Calculated properties

Task: estimate the DFT-HSE06 result for Cd6SeTe5 (No. 23) (remark: doubtful: it includes the strain energy of another functional's geometry).
Answer: ΔE_mix vs. P3121 CdTe and P3121 CdSe 6.041 meV atom⁻¹